First-principles data

compound, system, method, distance from P to Ge (the 2nd nearest Ge) [Å], stretching force constant between P and Ge (the 2nd nearest Ge) [eV/Å²], distance from P to Ge (the 3rd nearest Ge) [Å], stretching force constant between P and Ge (the 3rd nearest Ge) [eV/Å²], distance from P to Si (the 3rd nearest Si) [Å], stretching force constant between P and Si (the 3rd nearest Si) [eV/Å²]
zinc blende Ge0.5Si0.5, "P_i, ordered structure, -1 charge state", DFT-r2SCAN, 2.79, 1.5, 3.00, 1.5, 3.06, -0.1